Crystal	Space group	Case	Method	Remark	Result
YSc2ZnN (yttrium scandium zinc nitride)	P4/mmm	-	r2SCAN meta-GGA	-	electronic density of states near the Fermi level (within about 0.2 eV) 0.683 states/eV per atom; isotropic shear modulus μ (Hill approximation) 73.59 GPa; Young's modulus (Voigt–Reuss–Hill average) 178.0 GPa; elastic tensor component C11 189.8 GPa; elastic tensor component C12 78.90 GPa; elastic tensor component C13 40.63 GPa
IrPdSi (iridium palladium silicide)	P4/nmm	-	DFT-LDA	-	electronic density of states near the Fermi level (within about 0.2 eV) 0.670 states/eV per atom
HfIr2NiGe2 (hafnium iridium nickel germanide)	P-4m2	-	r2SCAN meta-GGA	-	electronic density of states near the Fermi level (within about 0.2 eV) 0.675 states/eV per atom
fluorite-type PtSn2	Fm-3m	+4.5% shear strain between [110] and [001]	AM05	-	electronic density of states near the Fermi level (within about 0.2 eV) 0.346 states/eV per atom; avg. Fermi velocity v_F 8.560 10⁵ m/s; E_strained − E_unstrained 4.175 meV per atom; shear component of the stress tensor 1.384 GPa
SrAlO3 (strontium aluminum oxide)	Pm-3m	on the lattice of SrFeO3	DFT-LDA	-	electronic density of states near the Fermi level (within about 0.2 eV) 0.772 states/eV per atom
ZrTiSn2Se2 (zirconium titanium tin selenide)	P4mm	at 2 GPa	DFT (PBEsol)	-	electronic density of states near the Fermi level (within about 0.2 eV) 0.399 states/eV per atom
Y3CoO	P4/mbm	-	LAK	-	electronic density of states near the Fermi level (within about 0.2 eV) 0.651 states/eV per atom
MgZr3Ir2NiIn2	Amm2	-	HSE06 hybrid DFT	-	electronic density of states near the Fermi level (within about 0.2 eV) 0.457 states/eV per atom
Nb2SC MAX phase	-	-	DFT (PBEsol)	-	electronic density of states near the Fermi level (within about 0.2 eV) 0.417 states/eV per atom
Ag8Pb	I4/mmm	-	DFT (PBEsol)	doubtful	electronic density of states near the Fermi level (within about 0.2 eV) 0.227 states/eV per atom
MnPt7	I4/mmm	+0.5% uniaxial strain along [110]	r2SCAN meta-GGA	-	electronic density of states near the Fermi level (within about 0.2 eV) 0.974 states/eV per atom; spin polarization near the Fermi level 16.25 %; largest local spin magnetic moment μ_spin 4.071 μB; E_strained − E_unstrained 0.255 meV per atom; applied uniaxial stress (σ > 0 for tension) 1.177 GPa
MgRh2Zn3Si2 (magnesium rhodium zinc silicide)	P3m1	-	DFT-LDA	-	electronic density of states near the Fermi level (within about 0.2 eV) 0.190 states/eV per atom
LaCu4In intermetallic	Cmmm	-	DFT-LDA	-	electronic density of states near the Fermi level (within about 0.2 eV) 0.525 states/eV per atom
Ir3Co4 intermetallic	Immm	at 6 GPa	DFT-LDA	-	electronic density of states near the Fermi level (within about 0.2 eV) 1.474 states/eV per atom; spin polarization near the Fermi level 4.52 %; largest local spin magnetic moment μ_spin 0.636 μB
SrVF6 (strontium vanadium fluoride)	Fm-3m	-	DFT (PBEsol)	-	electronic density of states near the Fermi level (within about 0.2 eV) 0.986 states/eV per atom; spin polarization near the Fermi level 100 %; largest local spin magnetic moment μ_spin 0.769 μB
Mo2N (molybdenum nitride)	I41/amd	-	r2SCAN meta-GGA	-	electronic density of states near the Fermi level (within about 0.2 eV) 0.657 states/eV per atom
TaNi6Cd	P4/mmm	-3% biaxial strain in the (001) plane	DFT (PBEsol)	-	electronic density of states near the Fermi level (within about 0.2 eV) 0.709 states/eV per atom; E_strained − E_unstrained 19.53 meV per atom; mean biaxial stress (tension positive) -9.033 GPa
Co2Al3 intermetallic	I4/mmm	at 4.5 GPa	TM	-	electronic density of states near the Fermi level (within about 0.2 eV) 0.256 states/eV per atom; spin polarization near the Fermi level 64.93 %; largest local spin magnetic moment μ_spin 0.614 μB
Co3AlNi4 intermetallic	P2/m	on the lattice of Co3CuNi4	r2SCAN meta-GGA	-	electronic density of states near the Fermi level (within about 0.2 eV) 0.890 states/eV per atom; spin polarization near the Fermi level -63.72 %; largest local spin magnetic moment μ_spin 1.816 μB
B27 TiSi	-	+1.5% shear strain between [010] and [001]	HSE06 hybrid DFT	-	electronic density of states near the Fermi level (within about 0.2 eV) 0.197 states/eV per atom; E_strained − E_unstrained 1.072 meV per atom; shear component of the stress tensor 1.567 GPa
Fe2PtCo2Ni2 intermetallic	C2/m	-	DFT (PBEsol)	-	electronic density of states near the Fermi level (within about 0.2 eV) 0.992 states/eV per atom; spin polarization near the Fermi level -67.93 %; largest local spin magnetic moment μ_spin 2.687 μB
Pb2HgSnS4 (lead mercury tin sulfide)	Pmm2	-	DFT (PBEsol)	-	electronic density of states near the Fermi level (within about 0.2 eV) 0.139 states/eV per atom
Cr3Ir	Pm-3m	-	r2SCAN meta-GGA	doubtful	electronic density of states near the Fermi level (within about 0.2 eV) 1.163 states/eV per atom
B4N2PAs	Cm	-	TM	-	electronic density of states near the Fermi level (within about 0.2 eV) 0.138 states/eV per atom